double perovskite Sr2AlNbO6 | r2SCAN | shear modulus of elasticity: 117 GPa | modulus of elasticity: 290 GPa
CsNbF6 (space group R-3) | r2SCAN | shear modulus of elasticity: 7 GPa | modulus of elasticity: 18 GPa
trigonal K3Si2C12 (space group P-3m1) | r2SCAN | shear modulus of elasticity: 56 GPa | modulus of elasticity: 137 GPa
cubic ruthenium gallium germanide Ru2GaGe (space group Fm-3m) | r2SCAN | shear modulus of elasticity: 85 GPa | modulus of elasticity: 228 GPa
trigonal Na2Li7Mg3Au6In3Sn3 (space group P3m1) | r2SCAN+rVV10 | shear modulus of elasticity: 29 GPa | modulus of elasticity: 74 GPa
monoclinic lanthanum zirconium titanium nitride La2Zr4Ti2N9 (space group C2/m) | r2SCAN | shear modulus of elasticity: 113 GPa | modulus of elasticity: 282 GPa
trigonal scandium hafnium nitride Sc3HfN (space group P3m1) | r2SCAN | shear modulus of elasticity: 53 GPa | modulus of elasticity: 132 GPa
trigonal SiOS3 (space group P3_1) | r2SCAN+rVV10 | shear modulus of elasticity: 5 GPa | modulus of elasticity: 13 GPa